DFT results

orthorhombic Si₂CN₄ (silicon carbodiimide nitride) (space group Aea2), Sr_Si; r²SCAN (remark: this charge state isn't settled); QTAIM charge of the Sr atom with the defect in the +4 charge state 1.68 e; QTAIM charge of the Sr atom with the defect in the +2 charge state 1.63 e; QTAIM charge of the Sr atom with the defect in the -2 charge state 1.60 e